Simulation summary

r2SCAN predicts that CuNa$_2$O$_2$ (Immm) has a ρ of 3.64 g/cm³ and a cohesive energy per atom of 3.57 eV per atom.

r2SCAN+U+rVV10 predicts that FeCuK$_2$Cl$_6$ (P4/m) has an atomic volume of 23 Å³/atom.

r2SCAN gives Zr2In3 (P4/m) a calculated bandgap of 0.0 eV.

HSE06 gives TaAgNa$_2$Se$_4$ (P$\bar{4}$2m) a calculated lowest direct bandgap of 3.05 eV.

r2SCAN gives Pt$_4$FeMn$_2$Zr (P4/mmm) a largest atomic magnetic moment of 4.08 μ_B, a μ$_{0M}$ of 0.30 T, a magnitude of the spin polarisation of the Fermi-level density of states of 18 % and an energy gain of the FM state over the most stable alternative spin configuration of -80.2 meV per magnetic atom.

r2SCAN gives Pt$_4$Ni$_3$Co (R$\bar{3}$m) an atomic volume of 13 Å³/atom.

r2SCAN gives CuMnTe$_2$O$_6$ (P2$_1$/c) a degree of spin polarisation of a current flowing in the best direction of 0.0 %, a largest altermagnetic splitting between spin-up and spin-down bands of 0.00 eV, an average AM spin splitting of 0.000 eV and a stabilization energy of the best altermagnetic state over the best non-altermagnetic state of -0.4 meV per magnetic atom.

HSE06 gives Hf4Os5Sn (R-3m) a calculated lowest direct bandgap of 1.39 eV.